Crystal & Symmetry & System & Method & Remark & Result \\
\hline
rhombohedral Ti$_{4}$Pt$_{4}$GeSi$_{3}$ & R3m & neutral $\mathrm{V_{Si}}$ (site 1 of 3), supercell size: 36 atoms, reference: pure elements & DFT (PBEsol) & doubtful & ΔE$_{f}$ 4.53 eV \\
rhombohedral K$_{8}$Na$_{3}$Tl$_{13}$ & R$\bar{3}$m & $\mathrm{Ba_{K}}$ (12-fold site), 1-in-8 replacement & r²SCAN+SOC & - & mean density of states in a window of roughly ±0.4 eV centred on E$_{F}$ 0.228 states/eV per atom \\
orthorhombic Fe$_{2}$Pd$_{6}$Au & Fmmm & neutral $\mathrm{H_{i}}$, 27-atom simulation cell & r2SCAN meta-GGA & - & mean density of states in a window of roughly ±0.4 eV centred on E$_{F}$ 0.613 states/eV per atom; spin polarisation of the electronic states near the Fermi level -52.22 %; total magnetization of the cell 25.22 Bohr magnetons; max. atomic spin moment m$_{s}$ 3.493 Bohr magnetons \\
La9Ru4In5 & I4/mmm & Zn substituting for In (8-fold site), 1 in 10 & DFT (PBEsol) & - & substitution energy 0.72 eV \\
orthorhombic Ta$_{4}$Co$_{3}$Ir$_{3}$Al$_{6}$ & Fmm2 & - & SOGGA & - & net magnetization 0.08 μ_B/atom \\
trigonal HfZr$_{4}$Se$_{7}$Te$_{3}$ & P3m1 & $\mathrm{Bi_{Zr}}$ (site 1 of 4), x_Bi = 8.33% & SCAN+rVV10 & doubtful: the average over energy may be far from the value at the Fermi level itself, and can even change the other way & mean density of states in a window of roughly ±0.4 eV centred on E$_{F}$ 0.195 states/eV per atom \\
CsRbPtC2 & P3m1 & - & MACE-MPA-0 (machine-learned potential) & - & elastic stiffness coefficient c$_{44}$ 3.07 GPa; Poisson's ratio (Voigt–Reuss–Hill average) 0.332 \\
V$_{2}$CdBr$_{6}$ & - & two-dimensional crystal & HSE06 hybrid DFT & - & conduction band minimum below the vacuum level 3.03 eV \\
monoclinic Sc$_{2}$In$_{3}$AlN$_{6}$ & P2/m & $\mathrm{Pb_{In}}$ (site 1 of 2), 1-in-6 replacement & DFT (PBEsol) & - & substitution energy 2.07 eV \\
Fe2Co3Ni4 & C2/m & - & DFT-LDA & - & mean density of states in a window of roughly ±0.2 eV centred on E$_{F}$ 1.083 states/eV per atom; spin polarisation of the electronic states near the Fermi level -62.15 %; max. atomic spin moment m$_{s}$ 2.571 Bohr magnetons \\
monoclinic Mg$_{5}$In$_{2}$Sn$_{2}$ & C2/m & - & PET-MAD-S 1.6 (machine-learned potential) & - & volume per atom 23.9 Å³/atom \\
δ′-Ti$_{2}$N & - & - & BEEF-vdW & - & mean density of states in a window of roughly ±0.4 eV centred on E$_{F}$ 0.508 states/eV per atom \\
tetragonal CaPt$_{3}$P & I4mm & - & PET-OMat-S (machine-learned potential) & - & lowest zone-centre optic mode frequency (negative when imaginary) 83.54 cm^-1 \\
(0001) 9R Li surface & - & 22.3 Å thick film & r2SCAN meta-GGA & - & surface formation energy 0.55 J/m² \\
(110) tetragonal Ta$_{4}$Ru$_{3}$Al surface & P4/mmm & 4.2 Å thick film & r2SCAN meta-GGA & - & surface formation energy 2.28 J/m² \\
tetragonal MgSc$_{2}$Mn & P4/mmm & - & r2SCAN meta-GGA & - & mean density of states in a window of roughly ±0.2 eV centred on E$_{F}$ 0.965 states/eV per atom; ⟨v$_{F}$⟩ 2.571 10⁵ m/s; spin polarisation of the electronic states near the Fermi level -42.29 %; max. atomic spin moment m$_{s}$ 2.795 Bohr magnetons \\